DFT results

crystal, theory, result
three-coordinated O vacancy next to a pair of Sn dopants in HfO2 (Δμ(O) = −2 eV), "Our DFT code (r2SCAN, Freysoldt)", depth of the first electron 2.22 eV; optical depth of the first electron 3.60 eV; binding energy 0.631 eV
vacancy on a fourfold site next to Ge and La in Y2O3 at a relative chemical potential Δμ(O) of −3 eV, "VASP (PBEsol, Makov-Payne)", depth of the first electron 2.11 eV; optical depth of the first electron 3.75 eV